First-principles data

compound & symmetry & case & functional & remark & calculated band gap [eV] & observed \\
\hline
IrCeGe$_3$ & I4mm & - & HISS & - & 0.00 & band gap 0 eV (BaNiSn3 type, a metal, no gap) \\
Sn$_2$NiCoIn$_2$ & R3m & +1.6% biaxial strain in the (11-20) plane, other dimensions held & DFT (LDA) & - & 0.00 & - \\
AuCsS & Cmcm & - & hybrid DFT (HSE06) & - & 2.79 & - \\
PtHfSr$_2$O$_6$ & C2/m & at 5 GPa & hybrid DFT (HSE06) & - & 3.61 & - \\
Ti3Nb3C4 & P3m1 & on the lattice of Ti3Cr3C4 & DFT (r2SCAN) & - & 0.00 & - \\
Ca$_2$TeF$_2$ & P$\bar{3}$m1 & -1% biaxial strain in the (11-20) plane & DFT-PBEsol & - & 1.45 & - \\
CuOsO$_3$ & R$\bar{3}$ & - & optPBE-vdW & doubtful: it relaxed to a cell whose proportions differ from the given one's by over 8% & 0.00 & - \\
ZnCdMgSe$_3$ & P6$_3$mc & - & DFT (r2SCAN) & - & 1.62 & - \\
Rb$_3$KI$_4$ & Cmmm & - & hybrid DFT (HSE06) & - & 4.80 & - \\
Pb$_3$SeTe$_2$ & Pmmn & - & GAM & - & 0.60 & - \\
InAl5As4P2 & P3m1 & - & PBE0 & - & 2.92 & - \\
GeSeTe & - & sheet, -0.5% biaxial strain in its plane & MS2 & - & 0.00 & - \\
AgLiC$_2$ & P$\bar{6}$m2 & +1.5% biaxial strain in the (0001) plane & MN15-L & - & 1.74 & - \\
CuZn$_3$S$_4$ & P$\bar{4}$3m & +3% uniaxial strain along [111] & PBEsol+DMFT & - & 0.00 & - \\
Mo$_2$W$_3$N$_5$ & Cm & +1% biaxial strain in the (001) plane, other dimensions held & DFT-PBEsol & - & 0.00 & - \\
CuRbF$_6$ & R$\bar{3}$ & on the lattice of RbAuF6 & r2SCAN0 & - & 3.65 & - \\
Bi4Ta2O11 & P-1 & - & mBJ & - & 3.80 & - \\
InGaTe2 & I222 & at 0.5 GPa & hybrid DFT (HSE06) & - & 0.39 & - \\
InAl4N2Sb3 & R3m & - & hybrid DFT (HSE06) & - & 0.00 & - \\
InPt$_5$Ge & P4/mmm & +0.75% biaxial strain in the (001) plane & hybrid DFT (HSE06) & - & 0.00 & - \\
IrNiCo$_2$Hf$_4$ & Pmm2 & - & DFT-PBEsol & - & 0.00 & - \\
PbSrSTe & R3m & - & r2SCAN+rVV10 & - & 2.04 & - \\
HfTiO$_4$ (hafnium titanate) & I$\bar{4}$m2 & - & PBEsol+U & - & 2.64 & HfTiO4 (orthorhombic, Pbcn): optical gap 3.42 eV (film, annealed, indirect allowed transition, XPS Hf:Ti 0.38:0.62, optical absorption) \\
LiIn5S4Se4 & P-42m & +2% uniaxial strain along [110], other dimensions held & evGW0@r2SCAN & - & 2.32 & - \\
CO$_2$ (carbon dioxide) & P4$_2$/mnm & started as P41212 & hybrid DFT (HSE06) & - & 8.43 & - \\
ZnSnCd$_2$O$_4$ & Imm2 & - & MN15-L & - & 0.16 & - \\
ZnCdMg$_2$Te$_4$ & Pmm2 & - & hybrid DFT (HSE06) & - & 2.33 & - \\
Pb6Se5Te & P-3m1 & - & hybrid DFT (HSE06) & - & 0.86 & - \\
CaPb$_3$O$_4$ & Cmmm & - & WC & - & 0.00 & - \\
GeSb$_2$Te$_4$ (GST124) & - & sheet, +2% uniaxial strain along a shortest lattice vector, other dimensions held & DFT (LDA) & - & 0.21 & - \\
ZnAt$_2$ & I$\bar{4}$2d & - & DFT (LDA) & doubtful: it relaxed to a cell whose proportions differ from the given one's by over 8% & 1.68 & - \\
K$_2$SiS$_3$ (potassium metathiosilicate) & C2/m & - & hybrid DFT (HSE06) & - & 3.86 & - \\